First-principles data

DFT-r2SCAN gives ytterbium orthoaluminate (space group Pnma, no. 62) (temp. 300 K) an intragranular κ_lat along the a axis (grain size 100 nm) of 5.5 W m-1 K-1, a b-axis κ_ph within one 100 nm crystallite of 6.3 W m-1 K-1 and a lattice thermal conductivity along the c axis within a single 100 nm grain of 5.9 W m-1 K-1.
r2SCAN + spin-orbit coupling gives electron carriers in BaMgH4 (space group Cmcm, no. 63) a max. power factor/τ (T = 300 K) of 11 ×10¹⁰ W/(m K² s), a max. power factor/τ (T = 600 K) of 31 ×10¹⁰ W/(m K² s) and a max. power factor/τ (T = 900 K) of 51 ×10¹⁰ W/(m K² s).
DFT-r2SCAN predicts that InSb(P2O7)2 (space group Pna21) (remark: without LO-TO splitting) has an ω_max(Γ) of 1300 cm^-1.
DFT-r2SCAN gives BaAu2P4 (space group Fddd, no. 70) (temp. 600 K) an intragranular κ_lat along the a axis (grain size 100 nm) of 1.9 W m-1 K-1, a b-axis κ_ph within one 100 nm crystallite of 2.1 W m-1 K-1 and a lattice thermal conductivity along the c axis within a single 100 nm grain of 0.29 W m-1 K-1.
DFT-r2SCAN predicts that BaGe(BO3)2 (space group R-3) has a highest infrared-active longitudinal optical mode frequency of 1390 cm^-1.
DFT-r2SCAN gives tetrarooseveltite (bismuth(III) arsenate) a root-mean-square displacement of Bi along one axis at 0 K of 0.034 angstrom, a root-mean-square displacement of As along one axis at 0 K of 0.034 angstrom and a root-mean-square displacement of O along one axis at 0 K of 0.059 angstrom.
HSE06 + spin-orbit coupling gives electrons in Ba3PtAl10O20 (space group C2/m) (remark: The electrons are so heavy that they may hop rather than move in bands, which the calculation assumes) a S at carrier concentration 1e+18 cm⁻³ and T = 900 K of -801 uV/K, a S at carrier concentration 1e+19 cm⁻³ and T = 900 K of -602 uV/K, a S at carrier concentration 1e+20 cm⁻³ and T = 900 K of -404 uV/K and a S at carrier concentration 1e+21 cm⁻³ and T = 900 K of -209 uV/K.
HSE06 + spin-orbit coupling gives Nb5Ga13 (space group Cmmm, no. 65) a relaxation-time-normalized electrical conductivity of the undoped crystal at 300 K of 180 ×10¹⁸ per Ω m s, a relaxation-time-normalized electrical conductivity of the undoped crystal at 600 K of 180 ×10¹⁸ per Ω m s and a relaxation-time-normalized electrical conductivity of the undoped crystal at 900 K of 180 ×10¹⁸ per Ω m s.